## Si-rich a-SiN:H with 13 at.% H (Si52N56H16 model), reaction Si-N + HCl → Si-Cl + H-N of one molecule with one Si-N bond, one scissile bond of 1.78 Å, chosen for a low-energy TS, Si under attack linked to 3 N and 1 Si, leaving-group N linked to 3 Si at 103° and 113° to the scissile bond
r2SCAN on r2SCAN+rVV10 geometries results
remark: not checked against measurements; the glass is a bond-switching model
energy of the unreacted molecule adjacent to the bond vs. the isolated molecule and guest-free glass: -0.09 eV